DFT results

| Formula | Space group | Case | Method | Shear modulus G [GPa] | Young's modulus of elasticity [GPa] | lab value |
|---|---|---|---|---|---|---|
| Mo3B | P422 | - | r²SCAN | 128 | 333 | - |
| monoclinic rubidium triborate (RbB3O5) | No. 15 | - | r2SCAN+rVV10 | 54.6 | 132 | - |
| hexagonal CePt2B (cerium platinum boride) | No. 180 | - | PBE | 29 | 81 | - |
| zinc-blende CdS | F-43m | - | r2SCAN+rVV10 | 16 | 44 | CdS (P63mc): shear modulus 15 GPa, Young's modulus 42 GPa |
| hexagonal diamond Si | P63/mmc | - | r²SCAN | 67.7 | 165 | Si (Fd-3m): shear modulus 65 GPa (single crystal, approximate), Young's modulus 160 GPa (298 K) |
| orthorhombic intermetallic TiPt | No. 63 | - | PBE | 41.8 | 116 | - |
| tetragonal intermetallic Pt2Ag2Au5In3 | No. 123 | - | r²SCAN | 31 | 85 | - |
| orthorhombic KCaSiB7 | No. 26 | - | r²SCAN | 94.7 | 226 | - |
| orthorhombic intermetallic Ag2AuIn5Bi | No. 46 | - | r²SCAN | 17 | 47 | - |
| monoclinic Tl2CdBr4 (thallium cadmium bromide) | No. 4 | - | r2SCAN+rVV10 | 5 | 13 | - |
| orthorhombic KNa3P6 (potassium sodium phosphide) | No. 42 | - | r2SCAN+rVV10 | 13 | 33 | - |
| monoclinic Ag2HgS2 (silver mercury sulfide) | No. 14 | - | r²SCAN | 7 | 21 | - |
| Sc2Be3Ga | R-3m | - | r²SCAN | 67.1 | 163 | - |
| RbCd2Zn2Sb3 | P63/mmc | - | r2SCAN+rVV10 | 16 | 42 | - |
| monoclinic V5C3H2 | No. 12 | - | r²SCAN | 145 | 365 | - |
| orthorhombic intermetallic BaNiIn2 | No. 63 | - | r²SCAN | 25 | 63 | - |
| La2ZnSi3 | P-6m2 | - | r²SCAN | 57.1 | 139 | - |
| MgPtGe | Pnma | no spin | r²SCAN | 30 | 82 | - |
| trigonal intermetallic Cu2ZnAl2 | No. 164 | - | r²SCAN | 74 | 184 | - |
| rhombohedral Li2CoAlO4 (lithium cobalt aluminum oxide) | No. 166 | - | r²SCAN | 109 | 266 | - |
| tetragonal intermetallic MnFeSn4 | No. 125 | - | r²SCAN | 49 | 118 | - |
| orthorhombic V2CrBC2 | No. 63 | - | r²SCAN | 196 | 475 | - |
| delafossite LaCuO2 | - | - | r²SCAN | 27 | 75 | - |
| orthorhombic intermetallic Pd2Ga | No. 62 | - | r²SCAN | 46 | 127 | - |
| tetragonal HoBi2O4I | No. 123 | - | PBE | 36 | 92 | - |
| RbEuNb2O6 | Fm-3m | - | r²SCAN | 109 | 276 | - |
| MoSi2-type Ti2Pd | I4/mmm | - | r²SCAN | 65 | 172 | - |
| CsCl-type LuCd | No. 221 | - | r²SCAN | 33.9 | 87 | - |
| TiVNiAl7 | I4/mmm | - | r²SCAN | 93 | 224 | - |
| cubic intermetallic Ti3Cu | No. 221 | - | r²SCAN | 29 | 82 | - |
| elpasolite-type Rb2NaAlF6 | - | - | r²SCAN | 30 | 75 | - |
| hexagonal intermetallic MgGa2 | No. 194 | - | PBE | 9 | 25 | - |